Q: What does DFT-r2SCAN give for Na2HgSnSe2S2 (C2)?
A: The reciprocal of the direction-averaged inverse hole effective mass is 0.642 m0, the Hill shear modulus is 7.36 GPa, the modulus of elasticity (Hill average) is 20.24 GPa, the maximum zone-centre phonon frequency ω_max of the modelled cell is 336.1 cm⁻¹, the E_mix (ref. Na2HgSnSe4 and Na2HgSnS4, both I-4) is 1.893 meV per atom and the Poisson's ratio (Hill) is 0.375.

Q: What does DFT-r2SCAN give for NaCuAl2Se4 (I-4) (remark: doubtful)?
A: The reciprocal of the direction-averaged inverse hole effective mass is 1.007 m0.

Q: What does PBEsol+D3(BJ) give for AcScTeO6 (P312)?
A: The reciprocal of the direction-averaged inverse hole effective mass is 1.667 m0, the Hill shear modulus is 52.09 GPa, the modulus of elasticity (Hill average) is 137.8 GPa, the c11 is 229.0 GPa and the c12 is 116.9 GPa.

Q: What does r2SCAN+D3(BJ)-ATM give for AuRhF4 (Cmmm) (remark: doubtful)?
A: The reciprocal of the direction-averaged inverse hole effective mass is 2.179 m0.

Task: estimate the DFT-PBEsol result for Cd8S6TeSe (Pm).
Answer: reciprocal of the direction-averaged inverse hole effective mass 0.281 m0, Hill shear modulus 16.35 GPa, modulus of elasticity (Hill average) 44.75 GPa, Poisson's ratio (Hill) 0.369 and polycrystalline longitudinal sound velocity 3.905 km s⁻¹

Task: estimate the MS-PBEl result for magnesium antimonate (P-31m) (remark: doubtful).
Answer: reciprocal of the direction-averaged inverse hole effective mass 3.334 m0

Task: estimate the DFT (LDA) result for RbGeP (R3m).
Answer: reciprocal of the direction-averaged inverse hole effective mass 0.177 m0, Hill shear modulus 27.41 GPa, modulus of elasticity (Hill average) 67.34 GPa, c11 82.10 GPa and c12 22.05 GPa

Q: What does r2SCAN+D3(BJ) give for AgN2Te (P-1) (remark: doubtful)?
A: The reciprocal of the direction-averaged inverse hole effective mass is 0.677 m0.

Task: estimate the optB86b-vdW result for Hf2TiRu3Fe3Si3 (Imm2) (remark: doubtful: the gap is so narrow that the bands may be inverted).
Answer: reciprocal of the direction-averaged inverse hole effective mass 0.206 m0

Q: What does r2SCAN+D3(BJ) give for BaHOAt (C2/m)?
A: The reciprocal of the direction-averaged inverse hole effective mass is 1.217 m0 and the maximum zone-centre phonon frequency ω_max of the modelled cell is 3765 cm⁻¹.

Q: What does SG4 give for La5YSc2O12 (P1) (remark: doubtful)?
A: The reciprocal of the direction-averaged inverse hole effective mass is 3.712 m0.

Task: estimate the DFT-PBEsol result for CsAlTe2 (I4/mcm).
Answer: reciprocal of the direction-averaged inverse hole effective mass 0.509 m0

Q: What does DFT-PBEsol give for CdBeSe2 (I-42d)?
A: The reciprocal of the direction-averaged inverse hole effective mass is 0.354 m0, the Hill shear modulus is 29.20 GPa, the modulus of elasticity (Hill average) is 76.10 GPa, the c11 is 95.74 GPa and the c12 is 53.15 GPa.

Q: What does DFT-HSE06 give for Mg2KGaS4 (I-42m) (remark: doubtful)?
A: The reciprocal of the direction-averaged inverse hole effective mass is 1.753 m0.

Task: estimate the vdW-DF-C09 result for Ca2LaTaO6 (R-3).
Answer: reciprocal of the direction-averaged inverse hole effective mass 2.992 m0

Q: What does r2SCAN+D3(BJ) give for TlInCl4Br2 (P1) (remark: doubtful)?
A: The reciprocal of the direction-averaged inverse hole effective mass is 2.911 m0.

Q: What does vdW-DF-cx give for Zr2TiS5Se (Cm)?
A: The reciprocal of the direction-averaged inverse hole effective mass is 0.366 m0.

Task: estimate the DFT-r2SCAN result for BaHfV2O8 (P-3m1) (remark: doubtful).
Answer: reciprocal of the direction-averaged inverse hole effective mass 2.231 m0

Q: What does DFT-r2SCAN give for Cd2HgS2Se (Imm2)?
A: The reciprocal of the direction-averaged inverse hole effective mass is 0.217 m0.

Q: What does DFT-r2SCAN give for Ba3P2O2Se6 (P-3m1) (remark: doubtful)?
A: The reciprocal of the direction-averaged inverse hole effective mass is 0.657 m0.

Q: What does DFT-r2SCAN give for HgBeZn2S4 (R3m)?
A: The reciprocal of the direction-averaged inverse hole effective mass is 0.538 m0.

Task: estimate the DFT-PBEsol result for K4SSe (R-3m) (remark: doubtful).
Answer: reciprocal of the direction-averaged inverse hole effective mass 2.997 m0

Q: What does SCAN give for Ti2Si3C5 (P3m1)?
A: The reciprocal of the direction-averaged inverse hole effective mass is 0.545 m0.

Q: What does SG4 give for Mg2CdHgSSe3 (Amm2)?
A: The reciprocal of the direction-averaged inverse hole effective mass is 0.297 m0, the Hill shear modulus is 14.58 GPa, the modulus of elasticity (Hill average) is 39.94 GPa, the maximum zone-centre phonon frequency ω_max of the modelled cell is 326.8 cm⁻¹, the E_mix (ref. Cd3HgSSe3 and Mg3HgSSe3, both Amm2) is -1.921 meV per atom and the Poisson's ratio (Hill) is 0.370.